Calculated properties

Q: What does r2SCAN give for a pair made of a substitutional vanadium impurity at the Si site and a C interstitial in 4H-SiC (4H polytype, charge 0, Cs symmetry, atom: the defect's C, with 1 C, 1 Si and 1 V as neighbours)?
A: The single-atom (Einstein) wavenumber (stiffest axis, with all other atoms held) is 1243 cm-1, the single-atom (Einstein) wavenumber (middle axis, with all other atoms held) is 734 cm-1 and the single-atom (Einstein) wavenumber (softest axis, with all other atoms held) is 435 cm-1.

Q: What does HISS give for Zn-site W with added H close to the a-HfO2/a-InGaZn4O7 interface (0.3 Å into the amorphous HfO2 from interface 1) (remark: one site in one model; one charge is only metastable; the glass itself may hold the carrier; includes a wider rearrangement of the stack; its depth differs with its charge; the same calculation in HSE06 missed its lab check)?
A: The transition level above valence band of amorphous InGaZn4O7 (+2/+1) is 3.47 eV.

Task: estimate the r²SCAN+rVV10 result for Ba-doped m-HfO2 (P21/c), 6.25 cat% Ba, with 3.12% compensating O vacancies (clamped to the polar phase's (111) plane at 0% biaxial strain, in its own lowest orientation, one quasi-random Hf30Ba2O62 cell) (remark: not checked against measurements; the monoclinic phase is strongly distorted).
Answer: theoretical band gap (counting any defect levels) 4.3 eV

Q: What does HSE06 on r²SCAN geometries give for a Ga atom (bonded to 4 O; 3.75 Å from the defect) at an O vacancy holding one H (charge +1; as H on metal; the missing O was bonded to 1 In, 2 Ga and 1 Zn; nearest metals Ga at 1.8 Å, In at 2.3 Å, Ga at 2.8 Å, Zn at 2.9 Å and Zn at 3.2 Å) in amorphous In-Ga-Zn-O (In:Ga:Zn = 1:4:1) (remark: such values missed their lab check; a learned potential made the glass)?
A: The quadrupole coupling C_Q of ⁷¹Ga is -5.6 MHz.

Task: estimate the HISS result for interstitial O near the interface of amorphous Al2O3 on amorphous InGaZn4O7 (0.1 Å into the amorphous Al2O3 from interface 1, bonded to 2 O at charge +2, bonded to 2 Al + 3 Zn at charge -2, Fermi level at the VBM of amorphous InGaZn4O7, against O2 molecules) (remark: one site in one model; not checked against measurements).
Answer: formation energy (charge +2) -1.00 eV

Q: What does HSE06 on r²SCAN geometries give for an O atom (bonded to 1 Ga and 3 Zn; 3.32 Å from the defect) at an O vacancy (charge +2; the missing O was bonded to 1 Ga and 2 Zn; nearest metals Zn at 2.0 Å, Zn at 2.7 Å, Ga at 2.7 Å, Zn at 2.8 Å and Zn at 3.0 Å) in amorphous Ga-Zn mixed oxide with a molar Ga-to-Zn ratio of 1:5 (remark: such values missed their lab check; a learned potential made the glass; includes a lasting rearrangement of the glass)?
A: The quadrupole coupling C_Q of ¹⁷O is 3.41 MHz.

Q: What does HSE06 give for F on O's site next to F on O's site in wurtzite BeO in P63mc (in its lowest form at each charge) (remark: not checked against measurements)?
A: The lowest principal value of the elastic dipole (positive if it expands the crystal) (charge 0) is 3.6 eV, the middle principal value of the elastic dipole (positive if it expands the crystal) (charge 0) is 13.9 eV and the highest principal value of the elastic dipole (positive if it expands the crystal) (charge 0) is 19.3 eV.

Task: estimate the rev-vdW-DF2 result for the reaction CH3CH2OH* → CH2CH2OH* + H* on Ir(111) precovered with 7.8 CO per nm² (1.03 nm² cell) (remark: this method missed its lab check on clean surfaces' barriers; the barrier may be too high, as the path starts above the reactants' lowest state; the layer rearranges into a higher form than its reference, and a lower one may exist).
Answer: energy of the transition state relative to the gas-phase reactant 0.64 eV and energy of the transition state less that on the clean surface, both relative to the gas 0.80 eV

Task: estimate the r2SCAN result for interstitial Si near the interface of HfO2/SiO2 on Si(001) (2.2 Å into the amorphous SiO2 from interface 2, the first interface of SiO2 with HfO2, bonded to 4 O at charge +2, bonded to 2 O at charge 0) (remark: one site in one model; includes a wider rearrangement of the stack; the defect moves or rebonds away from this site; not converged with the cell's size; its depth differs with its charge; the same calculation in HSE06 missed its lab check).
Answer: transition level above valence band of Si (+2/0) 0.54 eV

Task: estimate the rev-vdW-DF2 result for the reaction SiH* → H* + Si* on Co/Si-terminated CoSi2(110) (remark: not checked against measurements).
Answer: reaction energy (each species adsorbed separately) 0.36 eV

Task: estimate the transition-state theory on r²SCAN+rVV10 result for the etch step (*O)2SiF2 + HF(g) + H2O(g) → (*O)SiF3 + *OH + H2O(g) (HF breaking the Si-O back bond, with H2O as the proton's relay; once the site has reacted with 1 HF) on low-cristobalite SiO2(101) with 4.9 NH2 per square nanometre (1.63 nm² cell) (remark: this method missed its lab check on barriers; the surface is metastable, as it has a lower form).
Answer: log10 of the rate constant of crossing the barrier in s⁻¹ (from the adsorbed state, 25 °C) -7.4, log10 of the rate constant of crossing the barrier in s⁻¹ (from the adsorbed state, 250 °C) 0.4 and log10 of the rate constant of crossing the barrier in s⁻¹ (from the adsorbed state, 600 °C) 4.6

Q: What does r²SCAN ΔSCF on r²SCAN+rVV10 geometries give for a C atom (bonded to O and Cr, and to 3 Ru of the surface; one of 3 alike) of intact adsorbed Cr(CO)6 on Ru(0001), with a quarter layer of O in hcp hollows (2×2) (coverage 0.99 per nm²) (remark: not checked against measurements; at best metastable, as a reacted form is lower)?
A: The core-level C 1s binding-energy shift (relative to C bonded to O and Cr in gaseous Cr(CO)6, after adding the adsorbate-free surface's work function) is -2.98 eV, the initial-state part of the C 1s shift (relative to C bonded to O and Cr in gaseous Cr(CO)6, after adding the adsorbate-free surface's work function) is 0.27 eV and the final-state (screening) part of the C 1s shift (relative to C bonded to O and Cr in gaseous Cr(CO)6, after adding the adsorbate-free surface's work function) is -3.25 eV.

Q: What does HSE06 give for a Ge dangling bond back-bonded to three Ge atoms near the HfO2/Ge(001) interface (0.7 Å into the Ge from interface 2, the lower (001) face of Ge against HfO2, total charge +1, reaction: Ge-H → bare Ge + H in a nearby bond) (remark: one path at one site in one model; an end point may not be fully relaxed; a carrier stays in the bands, so the reacting atoms have another charge; not checked against measurements)?
A: The forward barrier is 1.67 eV.

Q: What does HSE06 give for a substitutional Tc impurity at the Ti site (Tc_Ti) in tetragonal SrTiO3 in I4/mcm (net spin 0 μB at charge +3 and 1 μB at charge +2) (remark: depends on the cell's size; may include a distortion of the host itself; such energies were too low in their lab check)?
A: The vertical emission energy if radiative (electron capture at charge +3) is 1.28 eV, the vertical photoionization energy (electron release from charge +2) is 3.08 eV, the vertical emission energy if radiative (hole capture at charge +2) is 0.28 eV and the vertical photoionization energy (hole release from charge +3) is 2.07 eV.

Task: estimate the one-shot HSE06 on r²SCAN+rVV10 orbitals and geometries result for a free-standing (111) film of 5 cation layers cut from cubic (Fm-3m) ZrO2 (with 2 × (O replaced by 2 F) on each face per 45 Å² cell) (remark: not checked against measurements).
Answer: energy of the crystal that it was cut from relative to the bulk monoclinic (P21/c) phase 174.4 meV per cation

Q: What does LDA give for an AbA CaC AbA BcB AbA BcB-stacked 6-layer MoS2 (sites lettered from the bottom, anions in capitals) (remark: not checked against measurements)?
A: The valence band maximum relative to the vacuum above is -5.455 eV and the conduction band minimum relative to the vacuum above is -4.699 eV.

Q: What does PBEsol on HSE06 geometries give for a Cu–Li defect pair (Cu_Zn–Li_i) in B4 ZnO (charge +1, spin 1/2, about C1 symmetry, nucleus: O with 1 Cu at 1.87 Å and 3 Zn at 1.97 to 2.00 Å, 1.87 Å from the atom with the most spin)?
A: The isotropic ¹⁷O hyperfine coupling a is -6.82 MHz, the axial ¹⁷O hyperfine coupling b (A∥ = a + 2b) is -14.8 MHz, the quadrupole coupling eQVzz/h of ¹⁷O is -1.66 MHz and the net spin on the atom (in its Voronoi cell) is 0.089 electrons.

Q: What does ωB97M-V/C-PCM//B3LYP-D4 give for the aqueous cleavage of the Zn-O bond of Zn(OH)(H2O)2-OSn(OH)3 (a cluster model of an oxide of In, Ga, Zn or Sn, such as IGZO or ITO) by water (3 further explicit waters, in pure water, hydrolysis) (remark: this method missed its lab check; the metal has fewer neighbors than in many solids, so may react far more easily than its film; the metal may hold too few waters; ωB97M-V's barriers on metals are below measured ones; forms with a further bridge, which can be much lower, were left out)?
A: The Gibbs energy barrier at 25 °C (largest rise from the reactants or any minimum reached first) is 39.4 kJ/mol and the log10 of the Eyring rate per bond in s⁻¹ (25 °C, in pure water) is 5.9.

Task: estimate the HSE06 result for a Si atom (bonded to 1 H at 1.51 Å and 3 Si at 2.32 to 2.35 Å; bonded to the added H; 2.2 Å into the Si from the interface) at In on Si's site with added H (charge 0; 3.2 Å into the Si from the interface) in a stack of Si(001)–SiO2 interface (remark: one small model of the interface).
Answer: intrinsic-atomic-orbital (IAO) charge of Si (ground state) -0.04 e

Q: What does HSE06 give for silicon dangling bond with two Si neighbors and one O neighbor, near the interface between Si(001) and Al2O3 (0.6 Å into the Si from interface 2, the lower (001) face of Si against Al2O3, total charge 0, reaction: Si-H + H′2 → Si-H′ + HH′) (remark: one path at one site in one model; this method missed its lab check)?
A: The forward barrier is 2.04 eV, the reverse barrier is 2.06 eV and the reaction energy (final less initial state) is -0.02 eV.

Q: What does r²SCAN+rVV10 give for an antiparallel bilayer of CdI2-type ZnBr2 on SnS2 with AbC BaC stacking (sites lettered from the bottom, anions in capitals, strained to a common lattice) (remark: not checked against measurements)?
A: The energy relative to AbC AcB stacking is 0.73 meV per unit cell, the interlayer spacing between the facing atomic planes is 3.204 Å, the electrostatic potential step (vacuum above minus below) is 93.1 mV, the interlayer shear mode of rigid layers is 15.3 cm-1, the interlayer breathing mode of rigid layers is 30.2 cm-1 and the electron transfer from the lower layer to the upper is -2.68 ×10¹² cm⁻².

Q: What does rev-vdW-DF2 give for N2H4 adsorbed on the Mo(110) surface precovered with 3.6 × 10^14 PF3/cm² (1.12 nm² cell)?
A: The shortest bond from adsorbate N to surface Mo is 2.27 Å, the N-H bond length within the adsorbate is 1.03 Å and the N-N bond length within the adsorbate is 1.48 Å.

Q: What does ωB97M-V/SMD//B3LYP-D4 give for the Hf–N hydrolysis step in wet etching of surface-oxidized hafnium nitride by pure water (HfF3-NH2 cluster) (3 further explicit waters, in pure water, hydrolysis) (remark: this method missed its lab check; includes the metal's uptake of water; the metal may hold too few waters)?
A: The electronic energy of the reactant complex relative to the separated reactants is -211.5 kJ/mol, the electronic energy of the transition state relative to the separated reactants (Hf-N breaks) is -172.9 kJ/mol and the electronic energy of the product complex relative to the separated reactants is -218.5 kJ/mol.

Q: What does r2SCAN give for a Ga atom (bonded to 4 O; 3.90 Å from the defect) at interstitial H (charge +1; as a hydroxyl; nearest metals In at 2.6 Å, Zn at 2.7 Å, In at 2.7 Å, Ga at 2.7 Å and In at 3.0 Å) in amorphous In-Ga-Zn oxide (In:Ga:Zn = 2:1:2) (remark: not checked against measurements; a learned potential made the glass; without the cell's charged background, about 0.2 eV higher per unit of positive charge; with the core hole its sign may differ)?
A: The initial-state Ga 1s binding-energy shift (relative to its element's mean in the defect-free film) is 0.14 eV and the initial-state Ga 1s binding-energy shift (relative to the same atom without the defect) is 0.01 eV.

Q: What does r2SCAN give for a Ga atom (bonded to 4 O; 3.98 Å from the defect) at an O vacancy (charge +2; the missing O was bonded to 4 In; nearest metals In at 2.3 Å, In at 2.3 Å, In at 2.5 Å, In at 2.7 Å and Ga at 3.8 Å) in amorphous In-Ga mixed oxide with a molar In-to-Ga ratio of 2:1 (remark: not checked against measurements; a learned potential made the glass; without the cell's charged background, about 0.2 eV higher per unit of positive charge; with the core hole its sign may differ)?
A: The initial-state Ga 1s binding-energy shift (relative to its element's mean in the defect-free film) is 0.29 eV and the initial-state Ga 1s binding-energy shift (relative to the same atom without the defect) is -0.09 eV.

Task: estimate the r²SCAN molecular dynamics result for the recoil ejection of HfF4 from the surface of monoclinic HfO2(001) fluorinated with 7.6 bridging F per nm², then with O replaced by 2 F at a density of 0.9 per nm² (kick along the outward normal to the group HfF4 as a whole with ligands that it shared with its neighbours, which has 3 Hf-O and 3 F-Hf bonds to the surface and whose Hf lies 1.70 Å below the highest atom, 1.06 nm² cell at 0 K) (remark: not checked against measurements).
Answer: outward kinetic energy left to the HfF4 once it has escaped (estimated after a recoil of 13.39 eV) 2.80 eV and outward kinetic energy left to the HfF4 once it has escaped (estimated after a recoil of 16.32 eV) 5.76 eV

Q: What does LAK with a full core hole on r²SCAN geometries give for an O atom (neighbours Ga at 1.87 Å (which has 5 O), In at 1.99 Å (5 O), In at 2.17 Å (6 O); 2.56 Å from the defect) at an O vacancy (charge +2; the missing O was bonded to 2 In and 2 Ga; nearest metals In at 2.2 Å, Ga at 2.3 Å, Ga at 2.4 Å, In at 2.7 Å and Ga at 3.3 Å) in amorphous-phase InGaZnO4 (remark: such values missed their lab check; a learned potential made the glass)?
A: The shift of the onset of the O K-edge absorption (relative to the same atom without the defect) is -0.92 eV and the shift of the centroid of the O K-edge absorption (relative to the same atom without the defect) is -0.11 eV.

Task: estimate the HSE06 on r²SCAN geometries result for an O atom (bonded to 3 Ga; 3.99 Å from the defect) at interstitial H (charge +1; as a hydroxyl; nearest metals Ga at 2.4 Å, In at 2.6 Å, In at 2.7 Å, In at 3.0 Å and Ga at 3.1 Å) in amorphous In-Ga mixed oxide with a molar In-to-Ga ratio of 1:2 (remark: such values missed their lab check; a learned potential made the glass).
Answer: quadrupole coupling C_Q of ¹⁷O 5.69 MHz

Q: What does TASK give for nitrogen substituting for oxygen near the interface of amorphous Al2O3 on amorphous InGa3Zn2O8 (6.3 Å into the amorphous InGa3Zn2O8 from interface 1, at a site bonded to 1 Ga + 2 In + 1 Zn) (remark: one site in one model; a metastable level in HSE06; not converged with the cell's size; the same calculation in HSE06 missed its lab check)?
A: The transition level above valence band of amorphous InGa3Zn2O8 (+1/0) is 1.04 eV.

Q: What does PBE0-D3(BJ) on r²SCAN+rVV10 geometries give for the reaction Si-O + H2S → Si-SH + H-O of one molecule with one Si-O bond in Si42C10O64 model of amorphous silicon oxycarbide containing 9 at.% carbon and no hydrogen (at one 1.67 Å bond picked for a low transition state and for a low product, with the attacked Si bonded to 4 O, and the leaving O to 2 Si at an angle of 133° to the bond) (remark: the same calculation in r2SCAN+rVV10 missed its lab check on reaction energies; the glass is a bond-switching model)?
A: The reaction energy (from the free gas and the empty glass, negative if favourable) is -1.10 eV.

Task: estimate the ωB97M-V/SMD//B3LYP-D4 result for the third transition state in the aqueous cleavage of the Si-Si bond of SiF3-Si(SiH3)(GeH3)2 (a cluster model of SiGe) by OH⁻ (3 further explicit waters, etchant at 1 mol/L, associative path; at this point: H transfer).
Answer: intrinsic atomic orbital charge on the central Si 2.09 e and intrinsic atomic orbital charge on the leaving Si -0.42 e

Task: estimate the r²SCAN-D4/SMD//B3LYP-D4 result for silicon native-oxide cluster Si(OSiH3)(SiH3)2-H: hydrolytic Si-H cleavage by water assisted by NH3 in aqueous solution (3 further explicit waters, etchant at 1 mol/L, associative path) (remark: this method missed its lab check).
Answer: Gibbs energy barrier at 25 °C (largest rise from the reactants or any minimum reached first) 47.5 kJ/mol and log10 of the Eyring rate per bond in s⁻¹ (25 °C, 1 mol/L of etchant) 4.5